crystal, space group, functional, result
K₂Ge(OH)₆, "R3̄, No. 148", r²SCAN, crystal density 2.89 g/cc; decomposition energy (negative if stable) -19 meV/atom; E_coh 3.89 eV atom⁻¹
LiBaLuS₃, "C2/m, No. 12", r²SCAN, net magnetic moment μ 0.00 μ_B/atom
NaPa3O8, Pm-3m, r2SCAN+rVV10, net magnetic moment μ 0.00 μ_B/atom
TaMoSe₄, "Cm, No. 8", r2SCAN with spin-orbit coupling, r2SCAN average energy separation of spin-split bands at the Fermi level 146 meV
Ti₂BC, "P3̄m1, No. 164", "PBEsol, quasi-harmonic to first order", "average linear thermal expansion coefficient at 300 K (PBEsol) 4.9 ppm/°C; average linear thermal expansion coefficient from 300 to 1000 K calculated with PBEsol 6.5 ppm/°C; Grüneisen γ (PBEsol, 300 K) 1.00"
Tl₂WO₄, "P3̄m1, No. 164", "a calculation of effective masses (r2SCAN on HSE06's structure, without spin-orbit coupling)", hole effective mass in the lightest direction 2.05 m0; hole effective mass in the heaviest direction 2.79 m0; energy separation between the highest and second-highest valence bands at the VBM k-point 0.65 eV; smallest vertical gap to the next band up among states near the conduction band edge 0.11 eV; smallest energy separation to the next band among states near the valence band maximum 0.34 eV
RaBiO2Br, C2/m, r2SCAN+rVV10, formation enthalpy -2.09 eV atom⁻¹
Li₂CdMnF₆, "R3, No. 146", r2SCAN+U, calculated band-gap energy 2.97 eV
LiSr₂AgSb₂, "P6̄m2, No. 187", r2SCAN+rVV10, crystal density 5.29 g/cc; decomposition energy (negative if stable) 7 meV/atom; E_coh 3.38 eV atom⁻¹
hexagonal Na₃Sb, "P6₃/mmc, No. 194", "r2SCAN with independent particles and r2SCAN's gap, where absorption reaches 1 per μm", photon energy at α = 1 × 10⁴ cm⁻¹ 1.07 eV
PdPt₄PbGe, "P4/mmm, No. 123", isotropic Eliashberg theory in PBEsol, superconducting transition temperature from isotropic Eliashberg theory 0.0 K
NaLi2Ni2N2, Cmmm, r2SCAN+rVV10, formation enthalpy -0.30 eV atom⁻¹
MgSiF6, Imma, r²SCAN, ε_inf 1.65
Ti2TaMo2S2, I4/mmm, r²SCAN, volume 16.7 Å^3/atom
TiNbSn, "Pnma, No. 62", r²SCAN, volume 18.6 Å^3/atom
SbO₂(OH), "Fdd2, No. 43", r²SCAN, calculated direct gap Eg^dir 2.16 eV